| compound | space group | case | functional | result |
|---|---|---|---|---|
| β1-K₂ThF₆ | - | - | r²SCAN | Voigt–Reuss–Hill shear modulus 21.95 GPa; Hill-averaged Young's modulus 57.41 GPa; elastic constant C11 73.51 GPa; elastic constant C12 37.58 GPa; elastic constant C13 24.73 GPa |
| Rb₂TlAs | Amm2 | keeping the Cs₂TlAs lattice | r²SCAN | Voigt–Reuss–Hill shear modulus 5.60 GPa; Hill-averaged Young's modulus 13.84 GPa; ν_H 0.235; longitudinal acoustic velocity (polycrystalline average) 1.962 km s⁻¹; transverse acoustic velocity v_T in polycrystalline form 1.155 km s⁻¹ |
| Mg₂OsGa₃ | R-3m | - | SevenNet-l3i5 (machine-learned potential) | Voigt–Reuss–Hill shear modulus 29.24 GPa; Hill-averaged Young's modulus 80.56 GPa; elastic constant C11 129.7 GPa; elastic constant C12 84.83 GPa; elastic constant C13 97.16 GPa; elastic constant C33 201.9 GPa |
| Pb₂HgSTe₂ | I4/mmm | - | SevenNet-0 (machine-learned potential) | Voigt–Reuss–Hill shear modulus 9.72 GPa; Hill-averaged Young's modulus 25.15 GPa; elastic constant C11 40.24 GPa; elastic constant C12 21.33 GPa; elastic constant C13 0.27 GPa; elastic constant C33 58.10 GPa |
| VAg₅Zn₄ | P4/mmm | - | PET-OMat-S (machine-learned potential) | Voigt–Reuss–Hill shear modulus 25.59 GPa; Hill-averaged Young's modulus 69.74 GPa; elastic constant C11 116.7 GPa; elastic constant C12 54.00 GPa; elastic constant C13 81.39 GPa; elastic constant C33 95.76 GPa |
| SrZrSO₆ | P312 | - | PET-OMat-S (machine-learned potential) | Voigt–Reuss–Hill shear modulus 45.92 GPa; Hill-averaged Young's modulus 119.7 GPa; elastic constant C11 237.8 GPa; elastic constant C12 124.8 GPa; elastic constant C13 43.08 GPa; elastic constant C33 113.9 GPa |
| Gd₃Cd₇ | Cmmm | - | MACE-MPA-0 (machine-learned potential) | Voigt–Reuss–Hill shear modulus 19.64 GPa; Hill-averaged Young's modulus 51.93 GPa; ν_H 0.322; longitudinal acoustic velocity (polycrystalline average) 2.973 km s⁻¹; transverse acoustic velocity v_T in polycrystalline form 1.524 km s⁻¹; Θ_D (elastic) 174.5 K |
| BaTeWO6 | P3 | - | PBEsol | Voigt–Reuss–Hill shear modulus 19.82 GPa; Hill-averaged Young's modulus 52.59 GPa; elastic constant C11 113.5 GPa; elastic constant C12 82.80 GPa; elastic constant C13 27.84 GPa |
| TiNb₃Pd₁₂ | P-3m1 | - | SevenNet-0 (machine-learned potential) | Voigt–Reuss–Hill shear modulus 40.64 GPa; Hill-averaged Young's modulus 113.8 GPa; elastic constant C11 252.4 GPa; elastic constant C12 164.3 GPa; elastic constant C13 152.8 GPa; elastic constant C33 265.4 GPa |
| Ta₂Nb₄As₃Sb₃ | Cm | - | PET-OMAD-S (machine-learned potential) | Voigt–Reuss–Hill shear modulus 71.12 GPa; Hill-averaged Young's modulus 184.3 GPa; ν_H 0.296; longitudinal acoustic velocity (polycrystalline average) 5.041 km s⁻¹; transverse acoustic velocity v_T in polycrystalline form 2.715 km s⁻¹; Θ_D (elastic) 338.3 K |
| Nb₂AgCo₃ | R-3m | - | MACE-MPA-0 (machine-learned potential) | Voigt–Reuss–Hill shear modulus 54.08 GPa; Hill-averaged Young's modulus 147.6 GPa; elastic constant C11 321.1 GPa; elastic constant C12 182.2 GPa; elastic constant C13 141.1 GPa; elastic constant C33 180.3 GPa |
| Ag₂TeBr₆ | R-3 | - | MACE-MPA-0+D3(BJ) (machine-learned potential) | Voigt–Reuss–Hill shear modulus 7.51 GPa; Hill-averaged Young's modulus 19.88 GPa; elastic constant C11 32.75 GPa; elastic constant C12 16.26 GPa; elastic constant C13 11.21 GPa; elastic constant C33 27.44 GPa |